First-principles data

| compound | functional | remark | result |
|---|---|---|---|
| NbAs(001) (I4$_1$md) on TiO$_2$(112) (I4$_1$/amd) | r2SCAN+rVV10 with HSE06 band edges | this method failed a lab check: a barrier's change between two metals on one substrate | Φ$_{Bn}$ 0.21 eV |
| MoSi$_2$(101) (I4/mmm) on ZnAs(001) (Pbca) | r2SCAN+rVV10 with HSE06 band edges | this method failed a lab check: a barrier's change between two metals on one substrate | Φ$_{Bn}$ 0.63 eV; Φ$_{Bp}$ 0.27 eV |
| Fm-3m LaSe(100) on C2/c Bi2Se3O10(110) | r2SCAN+rVV10 with HSE06 band edges | this method failed a lab check: a barrier's change between two metals on one substrate | Φ$_{Bn}$ 0.33 eV |
| amorphous Al0.7Si0.3O1.2N0.3 on monolayer WSe2 | r2SCAN with hybrid band edges | a learned potential made the glass; this method failed its lab check | electron injection barrier 1.739 eV |
| film of Ir(001) on rhombohedral trifluoride-type AlF$_3$(10−10) | r2SCAN+rVV10 with HSE06 band edges | - | Φ$_{Bn}$ 4.60 eV |
| I41md NbAs(001) on Ia-3 Sc2O3(100) | r2SCAN+rVV10 with HSE06 band edges | this method failed a lab check: a barrier's change between two metals on one substrate | Φ$_{Bn}$ 3.55 eV; Φ$_{Bp}$ 2.13 eV |
| Bi(01-12)–ML Bi$_2$Se$_3$ interface | r2SCAN+rVV10 with HSE06 band edges | this method failed a lab check: a barrier's change between two contacts, against spectra | Φ$_{Bn}$ -0.865 eV; Φ$_{Bp}$ 1.637 eV |